Calculated properties

Compound; Case; Method; H–Cu bond length of the newly formed bond in the product [angstrom]
Cu₂O(100) slab with 5.6 bridge-bonded OH per nm² (native Cu oxide model); "reaction C4H10O3P* + H2 → BuPO3H2 + H* at a full inhibitor layer of butylphosphonic acid (bound by BuPO3H2 + OH* → PC4H10O3* + H2O; 5.6 per nm²), surface cell area 1.43 nm²"; r²SCAN+rVV10; 1.57